W8Os2C7 in No. 166, wavelength: 633, thickness: 10 by r²SCAN, from the optical spectrum → conduction-electron plasma energy 3.35 eV
NaZn4Sb3 in No. 194 by r²SCAN+rVV10 → ΔEf -0.13 eV per atom
Tl3Mn4F13 in No. 139 by DFT-r2SCAN → ΔEf -2.56 eV per atom
perovskite NaVF3 by DFT-PBE → density 3.44 g/cm³, E_hull (compound itself excluded from the hull) 84 meV per atom, cohesive energy 4.57 eV per atom
CaBeH4 in No. 88 by PBE0 → ΔEf -0.39 eV per atom
Li3Fe6O10 in No. 1 by r²SCAN+U → ΔEf -1.78 eV per atom
K2Fe4O7 in No. 162 by DFT-PBE → mean atomic volume 12.5 Å3/atom
CrRh2VO6 in No. 4 by r²SCAN+U → mean atomic volume 9.9 Å3/atom
MnFeScO4 in No. 91 by DFT-r2SCAN → magnetic moment 0.00 Bohr magnetons per atom
ordered Rb0.75Li0.25SbO3 in No. 146 by DFT-r2SCAN → density 4.72 g/cm³, E_hull (compound itself excluded from the hull) 25 meV per atom, cohesive energy 4.15 eV per atom
K5CoO2Se in P4/mmm by r²SCAN+rVV10 → magnetic moment 0.00 Bohr magnetons per atom
K2CoO2 in P21/c by DFT-r2SCAN → density 2.99 g/cm³, E_hull (compound itself excluded from the hull) 18 meV per atom, cohesive energy 3.78 eV per atom
Ba2CuO4 in No. 139 by r²SCAN+rVV10 → magnetic moment 0.00 Bohr magnetons per atom
LiSnF3 in No. 186 by rev-vdW-DF2 → calculated bandgap 4.33 eV
RaBiO2Br in No. 12 by vdW-DF3-opt2 → ΔEf -1.98 eV per atom
Li2EuYO4 in P21, U: 5, valence: 3 by r²SCAN+U, with Eu³⁺ and U = 5 eV → uppermost filled 4f level position calculated with r2SCAN + Hubbard U -3.3 eV, lowest empty 4f level in r2SCAN+U 2.6 eV
MnMoTeBr3 in No. 6 by r²SCAN+U+rVV10 → highest magnetic moment on any atom 4.57 μ_B, saturation magnetization 0.00 T, FM stabilisation energy against the most favourable competing order -0.9 meV per magnetic atom
KHg4F5 in No. 139 by DFT-HSE06 → calculated bandgap 1.14 eV
Ba2ZnN2 in No. 139 by DFT-HSE06 → ΔEf -0.42 eV per atom
CsCl-type ammonium fluoride by diffusion Monte Carlo on cohesion (with LDA's fixed nodes, against r²SCAN+rVV10) → diffusion Monte Carlo correction to the cohesive energy -0.03 eV per atom
Li2SiO3 in C2/m by DFT-HSE06 → magnetic moment 0.00 Bohr magnetons per atom
LaMnSbO6 in P312 by r²SCAN+U → mean atomic volume 13.2 Å3/atom
ordered Ba0.5Sr0.5CrSe2 in No. 59 by DFT-PBE → density 4.88 g/cm³, E_hull (compound itself excluded from the hull) 99 meV per atom, cohesive energy 3.94 eV per atom
Sc2CrFeSi2 in P21/m by DFT-r2SCAN → density 4.33 g/cm³, E_hull (compound itself excluded from the hull) 10 meV per atom, cohesive energy 4.84 eV per atom, Fermi-level density of states 0.40 per eV per atom